| Compound | Space group | Functional | Calculated bandgap energy [eV] | measured |
|---|---|---|---|---|
| CaGeB₂O₆ | C2/c, No. 15 | HSE06 | 5.9 | - |
| FeNi₁₅Cu₄ | P2₁/m, No. 11 | r2SCAN | 0.0 | - |
| Cs₃LiCu₂Te₂S | Cmcm, No. 63 | r2SCANh | 2.8 | - |
| Al₇IrW₁₂O₄₈ | P1, No. 1 | r2SCAN | 1.0 | - |
| Sr₂GaTaO₆ (strontium gallium tantalate) | I4/m, No. 87 | HSE06 | 5.7 | - |
| Sn₃N₄ (tritin tetranitride) | I-43d, No. 220 | HSE06 | 1.3 | Sn3N4 (γ, spinel, Fd-3m): band gap = 1.55 eV |
| Ga₈Se₉ | P3m1, No. 156 | r2SCAN+rVV10 | 1.1 | - |
| La₈Ti₇TcSb₈O₄₈ | P312, No. 149 | HSE06 | 3.3 | - |
| K2PtTe2 | Immm | HSE06 | 1.5 | - |
| LiAsN₂ | I-42d, No. 122 | HSE06 | 5.1 | - |
| LiCd₂InSe₂S₂ | Pmc2₁, No. 26 | HSE06 | 1.9 | - |
| GaPaO₄ | I4₁/a, No. 88 | HSE06 | 4.7 | - |